DFT results

Calculations on scheelite-type yttrium vanadate in I4_1/a with r2SCAN, with faces that PET-OMat relaxed and DFT didn't yield a formation energy of a 5 nm particle, from slabs that a learned potential alone relaxed of -3.198 eV per atom. Calculations on defect chalcopyrite mercury gallium sulfide (100) in I-4 with r2SCAN+rVV10 yield a surface energy of 0.61 J/m2. Calculations on Al2O3: the α-Al2O3(0001) surface with 1 Cl, 1 F and 2 H added, and 1 O removed, structure a791c0 with our DFT code (PBEsol) yield an energy from the start of 0.16 eV. With Quantum ESPRESSO (PBE, unrelaxed), we obtain for the TaMo (B2) structure at a richness in molybdenum of 0 a mean surface energy of 2.77 J/m² and a spread of the work function of 259 meV. Calculations on CsCu2Se2 in I4/mmm with PBE yield a formation energy of -0.54 eV/atom. With learned potential, on a structure that it relaxed and DFT didn't, we obtain for Cu2Zn (101) in Immm an adsorption energy of H by a learned potential, on a structure that it relaxed and DFT didn't of -0.07 eV, an adsorption energy of CH3 by a learned potential, on a structure that it relaxed and DFT didn't of 1.10 eV and an adsorption energy of H less that of CH3 by a learned potential, on a structure that it relaxed and DFT didn't of -1.18 eV. With VASP (PBEsol with hybrid band edges), we obtain for Cu2O doped with sodium (10^18.5 cm⁻³) and fluorine (10^18.5 cm⁻³) at a growth temperature of 900 °C and an anion share of 1 an acceptor level of 0.145 eV. Measurements on KClO3 (P21/m) find a density of 2.3 g/cm³ (298 K). With r2SCAN+rVV10, we obtain for monoclinic KClO3 in P21/m a density of 2.50 g/cm³, an energy above competing phases of 87 meV/atom and a cohesive energy of 3.03 eV/atom. Calculations on Ge, doped with 10^20.18 cm⁻³ Ga, grown at 600 °C with HSE (25% exact exchange in Si, 33% in Ge) defect energies with mass action yield a log10 of the holes per cm³ of 20.18 and a supersaturation of -0.170 eV. Calculations on BaTiRh in P4/nmm with r2SCAN yield a formation energy of -0.42 eV/atom. With our DFT code (LDA), we obtain for a layer of Al4PSb3 on +0%-strained GaSb, starting with the cation plane (remark: positive if it keeps its carrier in the second material) a valence band offset of 0.448 eV and a conduction band offset of 0.395 eV. With r2SCAN+rVV10, we obtain for B-V2O5 in C2/c a magnetic moment of 0.00 μB/atom. With r2SCAN+U ΔSCF, scaled to measurement, we obtain for calcium silicon nitride (CaSiN2) in Pna2_1 an estimated energy of Eu²⁺'s lowest 4f-5d absorption of 2.45 eV. With DD-r2SCANH with spin-orbit coupling, we obtain for HgCdO2 in R-3m an excess of the least direct gap over the band gap by DD-r2SCANH of 0.00 eV. With r2SCAN+rVV10, we obtain for CsHf3Sb2 in P4/mmm a density of 9.15 g/cm³, a cohesive energy of 4.95 eV/atom and a states at Fermi level of 0.51 per eV per atom. With r2SCAN, we obtain for LaCo2Ge2 in I4/mmm a magnetic moment of 0.00 μB/atom. Calculations on TlPb2O2Br in P21/m with HSE06+D3 yield a computed least direct gap of 2.60 eV, a density of 8.55 g/cm³ and an energy above competing phases of 60 meV/atom. Calculations on 2H-MoSe2 in P63/mmc with optB86b-vdW yield a magnetic moment of 0.00 μB/atom. Calculations on Na4Mg3Sb2O10 in P1 with r2SCAN yield a formation energy of -2.19 eV/atom. Calculations on Na3B2H6(BH4) in Pm with r2SCAN yield a magnetic moment of 0.00 μB/atom. Calculations on NdNiGa2 in Cmmm with r2SCAN yield a density of 7.53 g/cm³, an energy above competing phases of -21 meV/atom and a states at Fermi level of 0.55 per eV per atom. With r2SCAN+rVV10, we obtain for Ga2I3 in P2_1/c an electron effective mass of 2.47 m_e. Calculations on WS2 with Nb impurities at 10^20.7 cm⁻³, grown at 1100 °C under conditions corresponding to 0.9 on a scale from anion-poor (0) to anion-rich (1) with VASP (PBEsol with hybrid band edges) (remark: an upper limit) yield a log10 of the compensating charge per cm³ of 12. Calculations on the (0001) surface of AcBeGe in P63/mmc with r2SCAN+rVV10 yield a surface energy of 1.55 J/m2.